According to DFT (PBEsol), In_6 on α-cristobalite SiO2(101) with 4.9 F/nm² (best structure from the search, no reaction with the substrate) (remark: the same calculation in r2SCAN+rVV10 missed its lab check; rests on an intact structure that is metastable against reacting with the surface; the program warned about an electronic state) has an energy to split into adsorbed clusters of 3 and 3 atoms of 3.47 eV.
At the transition-state theory on rev-vdW-DF2//r2SCAN+rVV10 level, the reaction SiH3(NiPr2) → SiH2(NiPr2)* + H* (SiH3(NiPr2) = (diisopropylamino)silane) at a full inhibitor layer of (dimethylamino)trimethylsilane (bound by SiMe3(NMe2) → SiC5H14N* + ½ H2; 2.0 per nm²) on clean Mo(110) surface (1.54 nm² supercell, gas pressure 10 Pa) (remark: not checked against measurements; an upper limit; its electronic state is in doubt; other bonds change too; the inhibitors move aside, over an unknown barrier; with estimated vibrations) shows a log10 of the net rate per site in s⁻¹, ignoring competing reactions (150 °C) of 4.3, a log10 of the net rate per site in s⁻¹, ignoring competing reactions (250 °C) of 4.3 and a log10 of the net rate per site in s⁻¹, ignoring competing reactions (350 °C) of 4.3.
At the transition-state theory on r2SCAN+rVV10 level, the reaction GeH4(g) → GeH3* + H* (dissociative adsorption) at two neighbouring atoms of a step's edge (bare Si and bare Si) on bilayer-stepped 4H-SiC(000-1), otherwise H-saturated (surface cell area 2.62 nm²) (remark: this method missed its lab check on barriers; a barrierless path may exist; a spin crossing wasn't calculated; a structure isn't fully relaxed; its electronic state is in doubt) shows a log10 of the rate of crossing the barrier in s⁻¹ (from the gas at 1 Torr, per free site, 1100 °C) of 3.8, a log10 of the rate of crossing the barrier in s⁻¹ (from the gas at 1 Torr, per free site, 1350 °C) of 3.9 and a log10 of the rate of crossing the barrier in s⁻¹ (from the gas at 1 Torr, per free site, 1600 °C) of 3.9.
At the CCSD(T)//ωB97X-D3(BJ) level, the gas-phase dissociation AsF2Cl → AsF2 + Cl (remark: not checked against measurements) shows a bond dissociation energy at 0 K of 3.46 eV.
At the scalar-relativistic CCSD(T) level, the isolated neutral H–Al diatomic system (head-on approach along the lowest potential curve found, at the stated c.m. energy) (remark: not checked against measurements) shows a distance of closest approach (at 1 eV) of 1.071 Å, a distance of closest approach (at 3 eV) of 0.995 Å, a distance of closest approach (at 10 eV) of 0.835 Å, a distance of closest approach (at 30 eV) of 0.620 Å, a distance of closest approach (at 100 eV) of 0.3639 Å and a distance of closest approach (at 300 eV) of 0.212 Å.
At the hybrid DFT (HSE06) level, substitutional C on the N site (C_N) in 2H-aluminum nitride (neutral charge state with 1 unpaired electron) (remark: from a small supercell, whose images affect the defect strongly) shows a distance from C to Al (the nearest Al) of 1.93 Å, a stretching force constant between C and Al (the nearest Al) of 10.4 eV/Å², a distance from C to Al (the 2nd to 3rd nearest Al) of 1.95 Å, a stretching force constant between C and Al (the 2nd to 3rd nearest Al) of 8.6 eV/Å², a distance from C to Al (the 4th nearest Al) of 1.99 Å and a stretching force constant between C and Al (the 4th nearest Al) of 5.4 eV/Å².
According to r2SCAN+rVV10, the reaction thiophene → C4H4S* (with its ring open) on clean W(110) surface (1.13 nm² surface unit cell) (remark: not checked against measurements) has a reaction energy (from the separated reactants to the adsorbed products) of -4.71 eV.
At the HSE06 on r2SCAN geometries level, an O atom (neighbours Ga at 1.84 Å (which has 4 O), In at 2.13 Å (6 O), In at 2.19 Å (6 O); 2.58 Å from the defect) at interstitial H (charge -1; as H on metal; nearest metals In at 1.8 Å, Ga at 2.6 Å, Zn at 2.7 Å, Zn at 2.7 Å and In at 2.7 Å) in In-Ga-Zn oxide (amorphous, 2:1:1 metal atomic ratio) (remark: such values missed their lab check; a learned potential made the glass; usually not the lowest form at this charge; includes a lasting rearrangement of the glass) shows a quadrupole coupling C_Q of ¹⁷O of 4.67 MHz and a field-gradient asymmetry η of 0.78.